Calculated properties

| compound | space group | functional | small-sphere absorption in water over the 400–700 nm range [μm²/μm³] | small-sphere absorption in water over the 700–1350 nm range [μm²/μm³] |
|---|---|---|---|---|
| Ni2Ti2La | I4/mmm | DFT (r2SCAN) | 15 | 5.4 |
| Zn2AgLa | Pnma | DFT (r2SCAN) | 19 | 5.6 |
| Ti2PdPt5 | Pbam | DFT (r2SCAN) | 6.2 | 2.1 |
| Y2InSn | Amm2 | DFT (r2SCAN) | 15 | 7.9 |
| NaTa2Te4 | C2/m | r²SCAN+rVV10 | 10 | 5.3 |
| Cu2Rh2LaB | Cmm2 | DFT (r2SCAN) | 16 | 5.3 |
| La2Zn2In | Cmmm | DFT (r2SCAN) | 20 | 6.2 |
| BiInCoLa2 | P4/mmm | r²SCAN+rVV10 | 12 | 3.8 |